Calculated properties

Formula, Case, Functional, Remark, Electronic reaction energy [eV], Reaction free energy with each gas at 1 bar (200 °C) [eV], Reaction free energy with each gas at 1 bar (300 °C) [eV], Reaction free energy with each gas at 1 bar (400 °C) [eV]
reaction Cu(hfac)(cod)(g) + AlH3(N(CH3)3)(g) → Cu(s) + AlH2(hfac)(g) + cod(g) + N(CH3)3(g) + 1/2 H2(g), "cod: 1,5-cyclooctadiene, hfac: hexafluoroacetylacetonate", RPBE//rev-vdW-DF2, "this method missed its lab check, putting depositions too far uphill", -1.30, -2.47, -2.69, -2.91
reaction RuCp2(g) → Ru(s) + 5 C2H2(g), -, rev-vdW-DF2, "this method missed its lab check, putting depositions too far uphill", 10.57, 6.75, 6.04, 5.32